First-principles data

| compound | space group | case | theory | remark | ΔE_sub [eV] |
|---|---|---|---|---|---|
| TaZn2Al5 | C2/m, #12 | Hf substituting for Ta, 1 of 4 replaced | DFT-PBEsol | - | -0.55 |
| Li2MnBr5 | Cm, #8 | Cd substituting for Mn, 1 of 4 replaced | r2SCAN+rVV10 | - | 1.74 |
| HfWSi | Pnma | Sc substituting for Hf, 1 in 8 | DFT-PBEsol | - | 0.04 |
| ordered In0.5Ga0.5As0.375Sb0.625 | P1, #1 | S substituting for As (site 2 of 2), 1 of 6 replaced | DFT (LDA) | doubtful | -0.45 |